First-principles data

At the r²SCAN level, LiTi2Ta6Nb10C15S6 (P-31m) shows a shear modulus of 86 GPa and a Young's modulus of 209 GPa. According to r2SCAN+rVV10, KTlTe2 (I4/mcm) has a density of 6.04 g/cm³, an energy above competing phases of 6 meV/atom and a cohesive energy of 2.73 eV/atom. At the r2SCAN+U+rVV10 level, thulium iron garnet (Tm3Fe5O12) (remark: 4f levels left out) shows a theoretical least direct gap of 2.27 eV. At the r2SCAN+rVV10 level, CdZr3Se3S4 (0001) (R-3) shows an ionization potential of 6.60 eV. At the HSE level, TlReO4 (Pbcn) shows a theoretical band gap of 3.89 eV. At the r²SCAN level, a neutral O-site vacancy in Ba2ZrO3 (Immm) (O-rich) shows a formation energy of 6.76 eV. At the r2SCAN+rVV10 level, Mg3Ge2Te2 (P-3m1) shows a bulk modulus of 47 GPa. At the GGA-PBEsol level, Sc4Hf3O12 (P-1) shows a shear modulus of 78 GPa and a Young's modulus of 206 GPa.